Calculated properties

Ga4Nb2Y (space group I4/mmm, No. 139) by DFT (r2SCAN) => formation energy -0.55 eV per atom
Ir2MgNd2 (space group Immm, No. 71) by DFT (r2SCAN) => formation energy -0.68 eV per atom
B4O11Sc2Sr2 (space group P-1, No. 2) by r2SCAN+rVV10 => formation energy -3.21 eV per atom
Bi8V7MoO32 (space group C2) by DFT (r2SCAN) => formation energy -2.06 eV per atom